First-principles data

According to LDA, Ga substituting for Sn in TiSn2Se6 (P-3m1) (1 in 8) (remark: doubtful: it includes the strain energy of another functional's geometry) has an energy of substitution of 0.10 eV.
According to PET-OMat-S+D3(BJ) (machine-learned potential), Co substituting for Cu in chalcopyrite CuInS2 (I-42d) (1 in 8) has an energy of substitution of 0.62 eV.
According to MACE-MPA-0 (machine-learned potential), S-site P (P_S) in B3 calcium monosulfide (1 in every 16 substituted) has an energy of substitution of 2.48 eV.
At the PBE level, O-site N (N_O) in CoPdO2 delafossite (1 in every 14 substituted) shows an energy of substitution of 2.33 eV.
According to PBE, Si-site As (As_Si) in WGeSi (Cmcm) (1 in every 12 substituted) has an energy of substitution of 0.93 eV.
At the r2SCAN level, O-site Br (Br_O) (site 1 of 4) in NbTaLu2O8 (P2) (1 in every 16 substituted) shows an energy of substitution of 6.38 eV.
According to LDA, Te-site Bi (Bi_Te) in SnPbSeTe (R3m) (1 in every 7 substituted) (remark: doubtful: it includes the strain energy of another functional's geometry) has an energy of substitution of 0.98 eV.
At the PBEsol level, Si-site Sb (Sb_Si) (site 5 of 5) in CSi5 (P-6m2) (1 in every 30 substituted) shows an energy of substitution of 1.36 eV.
At the PBE level, In-site Cd (Cd_In) (site 2 of 2) in GaAlIn2Sc2N6 (Pmm2) (1 in every 4 substituted) shows an energy of substitution of 1.55 eV.
According to PBEsol, Ge substituting for N (site 2 of 4) in α-Si3N4 (P31c) (1 in 16) has an energy of substitution of 6.78 eV.
According to RPBE, Cu substituting for Ni in Nb4NiSi (P4/mcc) (1 in 4) (remark: doubtful: it includes the strain energy of another functional's geometry) has an energy of substitution of 0.87 eV.
At the LAK level, N-site O (O_N) (next to 3 Ge) in Zr3Ge3N8 (R3) (1 in every 16 substituted) (remark: doubtful: it includes the strain energy of another functional's geometry) shows an energy of substitution of -1.38 eV.
According to MACE-MPA-0 (machine-learned potential), As substituting for Sn in SnGe4Si (P1) (1 in 6) has an energy of substitution of 0.02 eV.
According to PBEsol, C substituting for Ge (site 4 of 6) in Ge6STe5 (P1) (1 in 12) has an energy of substitution of 4.06 eV.
At the PBE+D3(BJ) level, As substituting for Se (next to 3 Mo) in MoWS2Se2 (P3m1) (1 in 8) shows an energy of substitution of 1.37 eV.
At the r2SCAN level, Ta-site W (W_Ta) (site 1 of 3) in Ta5Zr2C7 (P-1) (1 in every 10 substituted) shows an energy of substitution of 1.91 eV.
According to LDA, Sb-site Sn (Sn_Sb) (next to 1 Al and 3 In) in Al3In2Sb2As3 (Cm) (1 in every 6 substituted) (remark: doubtful: it includes the strain energy of another functional's geometry) has an energy of substitution of 0.71 eV.
According to MACE-MPA-0 (machine-learned potential), Tl-site Ti (Ti_Tl) (next to 1 As and 3 P) in AlTlPAs (R3m) (1 in every 8 substituted) has an energy of substitution of -1.50 eV.
At the LDA level, Ga-site Pb (Pb_Ga) (site 3 of 3) in Al4Ga3P7 (R3m) (1 in every 9 substituted) (remark: doubtful: it includes the strain energy of another functional's geometry) shows an energy of substitution of 2.24 eV.
According to LDA, Mn substituting for Zn in MgZnO2 (P-4m2) (1 in 8) (remark: doubtful) has an energy of substitution of 1.10 eV.
According to PBE+D3(BJ), Cd-site Hg (Hg_Cd) (site 2 of 2) in Cd2MgS3 (P63mc) (1 in every 12 substituted) (remark: doubtful: it includes the strain energy of another functional's geometry) has an energy of substitution of 1.00 eV.
At the PET-OMAD-S (machine-learned potential) level, Ir substituting for Ru in RuO2 (P42/mnm) (1 in 8) shows an energy of substitution of 0.65 eV.
At the PET-OMat-S+D3(BJ) (machine-learned potential) level, As-site P (P_As) (site 2 of 5) in Al2In3As5 (Cm) (1 in every 15 substituted) shows an energy of substitution of -0.13 eV.
According to PBE, S-site N (N_S) (6-fold site) in FeCsS2 (Imm2) (1 in every 16 substituted) has an energy of substitution of 1.89 eV.
According to r2SCAN+D3(BJ)-ATM, C-site B (B_C) in AlTi3C (R-3m) (1 in every 7 substituted) (remark: doubtful: it includes the strain energy of another functional's geometry) has an energy of substitution of 1.19 eV.
At the PBE level, Sb-site Se (Se_Sb) (next to 1 Ga and 3 In) in GaIn2AsSb2 (P3m1) (1 in every 12 substituted) (remark: doubtful: it includes the strain energy of another functional's geometry) shows an energy of substitution of -0.66 eV.
At the SevenNet-l3i5 (machine-learned potential) level, Sn-site Bi (Bi_Sn) in SnZrSe3Te (P3m1) (1 in every 4 substituted) (remark: doubtful: it includes the strain energy of another functional's geometry) shows an energy of substitution of 0.38 eV.
According to PBEsol, S-site I (I_S) (next to 2 Cd and 4 Mg) in CdMgS2 (P4/mmm) (1 in every 16 substituted) has an energy of substitution of 1.29 eV.
According to PBE, P-site Se (Se_P) in GaLi2PTe (P4/mmm) (1 in every 5 substituted) (remark: doubtful) has an energy of substitution of -0.97 eV.
According to WC, Sn-site Sb (Sb_Sn) in SnGe9Si2 (P3m1) (1 in every 4 substituted) (remark: doubtful: it includes the strain energy of another functional's geometry) has an energy of substitution of 0.42 eV.
At the PET-MAD-S 1.6 (machine-learned potential) level, In-site Sn (Sn_In) in GaInSbAs (R3m) (1 in every 7 substituted) shows an energy of substitution of 0.39 eV.
At the PBE level, Si-site Zn (Zn_Si) in Al3Ba3SiGe2 (R32) (1 in every 4 substituted) shows an energy of substitution of 0.41 eV.